Computed values

| crystal | system | theory | remark | result |
|---|---|---|---|---|
| Hf₀.₁₈₁₈Si₀.₁₈₁₈N₀.₁₈₁₈O₀.₄₅₄₅ glass | electrons trapped by the film itself, arithmetic mean over sites | r2SCAN | the same calculation in HSE06 failed its lab check in oxides; a learned potential made the glass | transition level ε(0/-1) measured from the VBM 3.12 eV; transition level ε(-1/-2) measured from the VBM 3.56 eV; transition level ε(0/-2) measured from the VBM 3.34 eV |
| amorphous Si62Al31B7 oxide | - | r²SCAN+rVV10 | a learned potential made the glass; this method failed its lab check; its conductivities tend to be low | Allen-Feldman thermal conductivity at 300 K 0.872 W/(m·K); coefficient of thermal diffusivity at 300 K 0.502 mm²/s |
| Te₃₉Ge₃₂Si₂₉ glass | - | r²SCAN+rVV10 | a learned potential made the glass | harmonic heat capacity at 500 K 0.298 J g⁻¹ K⁻¹; harmonic heat capacity at 600 K 0.301 J g⁻¹ K⁻¹ |
| Si₀.₆₅H₀.₃₅ glass (density 2.146 g/cm³) | - | r²SCAN+rVV10 | a learned potential made the glass | harmonic heat capacity at 100 K 0.320 J g⁻¹ K⁻¹; harmonic heat capacity at 150 K 0.497 J g⁻¹ K⁻¹; harmonic heat capacity at 200 K 0.648 J g⁻¹ K⁻¹; harmonic heat capacity at 250 K 0.767 J g⁻¹ K⁻¹; harmonic heat capacity at 300 K 0.856 J g⁻¹ K⁻¹; harmonic heat capacity at 400 K 0.975 J g⁻¹ K⁻¹ |
| amorphous Mo44B40Ti10W6 | - | r2SCAN | a learned potential made the glass | harmonic heat capacity at 500 K 0.363 J g⁻¹ K⁻¹; harmonic heat capacity at 600 K 0.374 J g⁻¹ K⁻¹ |
| Ta₂O₅-SiO₂-Ga₂O₃ glass (38.7 mol% SiO₂ and 4 mol% Ga₂O₃, balance Ta₂O₅) | - | r²SCAN+rVV10 | a learned potential made the glass | harmonic heat capacity at 500 K 0.404 J g⁻¹ K⁻¹; harmonic heat capacity at 600 K 0.422 J g⁻¹ K⁻¹ |
| amorphous Si75Sr25 oxynitride with 67% N | - | r²SCAN+rVV10 | a learned potential made the glass | ε∞ 3.52; zero-frequency dielectric constant 9.84 |
| HfO₂-Al₂O₃-TiO₂ glass (20.5 mol% Al₂O₃ and 18.1 mol% TiO₂, balance HfO₂) | - | r²SCAN+rVV10 | a learned potential made the glass | average Born dynamical charge of aluminum 3.08 e; average Born dynamical charge of hafnium 4.89 e; average Born dynamical charge of oxygen -2.30 e; average Born dynamical charge of titanium 4.56 e |
| W₇₆P₂₄ glass | - | r2SCAN | a learned potential made the glass; not converged | Seebeck coefficient α (T = 300 K) -1.7 uV/K |
| Ge₄₄Se₂₈Te₂₈ glass | - | r²SCAN+rVV10 | a learned potential made the glass; its conductivities tend to be high | 300 K min. thermal conductivity (Cahill-Pohl) 0.33 W/(m·K); Cahill-Pohl minimum thermal conductivity at high temperature 0.33 W/(m·K); longitudinal sound speed cL 2.67 km/s; transverse acoustic velocity 1.50 km/s |
| Zn₀.₅₁Sn₀.₄₉O₁.₄₉ glass | - | r²SCAN+rVV10 | a learned potential made the glass | 300 K min. thermal conductivity (Cahill-Pohl) 0.99 W/(m·K); Cahill-Pohl minimum thermal conductivity at high temperature 1.1 W/(m·K); longitudinal sound speed cL 5.40 km/s; transverse acoustic velocity 2.74 km/s |
| Ti₀.₃₃₃₃O₀.₆₆₆₇ glass | point defect Fe_Ti, arithmetic mean over sites | HSE06 | this method failed its lab check; a learned potential made the glass | transition level ε(0/-1) measured from the VBM 1.16 eV; transition level ε(0/-1) measured down from the CBM 3.08 eV; transition level ε(-1/-2) measured from the VBM 3.19 eV; transition level ε(-1/-2) measured down from the CBM 1.05 eV |
| S₆₀.₈Se₁₈.₂Ge₁₄As₇ glass | - | a learned potential | - | ρ_mass 2.763 g/cm³; number density 33.776 atoms/nm³; average coordination number 2.353 |
| Se₅₇Ge₄₃ glass | - | r²SCAN+rVV10 | a learned potential made the glass | mass density ρm 4.590 g/cm³; E 24.679 GPa; average coordination number 2.837; average distance between bonded atoms 2.448 Å; formation energy relative to the pure elements -0.162 eV/atom |
| Zr₅₄Nb₄₆ glass | - | r2SCAN | a learned potential made the glass | mass density ρm 7.289 g/cm³; average coordination number 12.663; average distance between bonded atoms 3.121 Å; formation energy relative to the pure elements 0.153 eV/atom |
| amorphous Al90Sc10 oxynitride with 27% N | - | r²SCAN+rVV10 | a learned potential made the glass | average Born dynamical charge of aluminum 2.70 e; average Born dynamical charge of nitrogen -2.31 e; average Born dynamical charge of oxygen -2.03 e; average Born dynamical charge of scandium 3.44 e |
| Zn₀.₆In₀.₄O₁.₂ glass | - | r²SCAN with HSE06's shift | a learned potential made the glass | refractive index n at λ = 633 nm 2.146 |
| Ta₂O₅-GeO₂-ZrO₂ glass (40.8 mol% Ta₂O₅ and 16.9 mol% ZrO₂, balance GeO₂) | - | r²SCAN with HSE06's shift | a learned potential made the glass | calculated optical band gap Eg from the Tauc plot 4.781 eV; refractive index n at λ = 633 nm 1.971 |
| La₂O₃-Al₂O₃-SiO₂-Ta₂O₅ glass (24.6 mol% SiO₂, 22.8 mol% Al₂O₃ and 7.9 mol% Ta₂O₅, balance La₂O₃) | - | r2SCAN | a learned potential made the glass | energy of formation (E_form) -3.411 eV/atom |
| Te₈₇Ge₁₃ glass | - | r²SCAN+rVV10 | a learned potential made the glass | mass density ρm 5.572 g/cm³; E 19.817 GPa; average coordination number 2.433; average distance between bonded atoms 2.757 Å; formation energy relative to the pure elements 0.096 eV/atom |
| Te₇₇Sb₂₃ glass | - | r²SCAN with HSE06's shift | a learned potential made the glass | refractive index n at λ = 1550 nm 5.129 |
| Zr₀.₈₇Hf₀.₁₃O₂ glass | - | r²SCAN+rVV10 | a learned potential made the glass | harmonic heat capacity at 500 K 0.498 J g⁻¹ K⁻¹; harmonic heat capacity at 600 K 0.514 J g⁻¹ K⁻¹ |
| Zr₄₅Si₂₉Ti₂₀Mo₆ glass | - | r2SCAN | a learned potential made the glass; this method failed its lab check | κ_tot(300 K) 4.24 W/(m·K); electron thermal conductivity at 300 K 3.69 W/(m·K); phonon thermal conductivity at 300 K 0.55 W/(m·K) |
| amorphous Zr76Si15Sr9 oxide | - | r²SCAN+rVV10 | a learned potential made the glass | 300 K min. thermal conductivity (Cahill-Pohl) 1.0 W/(m·K); Cahill-Pohl minimum thermal conductivity at high temperature 1.2 W/(m·K); longitudinal sound speed cL 5.65 km/s; transverse acoustic velocity 3.01 km/s |